Calculated properties

GGA-PBEsol gives PdTeSe [P3m1] a DOS within ~0.2 eV of EF of 0.439 states/eV per atom and an avg. Fermi velocity vF of 5.940 10⁵ m/s.